Calculated properties

Formula & Space group & System & Method & Remark & Result \\
\hline
ScRh3C & Pm-3m, #221 & crystal structure from r2SCAN & LAK + Boltzmann transport with a constant mean free path & not checked against measurements; its Fermi surface is small, so slight doping could change this greatly & three-axis average of the transverse orbital MR at a field-mean free path product of 100 T nm 2.3 %; three-axis average of the transverse orbital MR at a field-mean free path product of 1000 T nm 110 %; orbital Δρ∥/ρ0 averaged over three axes at Bℓ = 100 T·nm 0.29 %; orbital Δρ∥/ρ0 averaged over three axes at Bℓ = 1000 T·nm 3.0 % \\
surface reaction CHCHCHCC(ad) → CHCHCH(ad) + C2(ad) on Si-terminated CoSi2(111) after deposition of 16.1 Si atoms/nm² & - & surface cell area 1.12 nm² & RPBE//rev-vdW-DF2 & the surface itself rearranges; the products may have a lower form, or attract & ETS − E(separately adsorbed products) 0.41 eV \\
surface-hydroxylated m-HfO2(-111) (2.3 OH_t and 2.3 OH_br per nm²) & - & surface O atom (bonded to O and 3 Hf; 1.3 Å below the adsorbate-free surface's top heavy atom) beside reacted XeF2 (split into Xe (on Hf) and 2 × F (on Hf)), adsorption density 0.76 nm⁻² & r2SCAN ΔSCF on r2SCAN+rVV10 geometries & its lab check passed, but had no case like this; other products may be lower & initial-state contribution to the substrate-referenced oxygen 1s binding-energy shift 2.45 eV \\
low quartz (silica) & - & pair made of aluminum replacing silicon and fluorine replacing oxygen, charge -1, spin 1/2, about C1 symmetry, nucleus: Si with 3 O at 1.63 to 1.65 Å, with the most spin & DD-PBE0 on HSE06 geometries & this charge is never the stable one; the isotropic part lacks core polarization & A_iso(²⁹Si) -1257 MHz; ²⁹Si anisotropic HFCC A_aniso (A∥ = A_iso + 2A_aniso) -52.7 MHz \\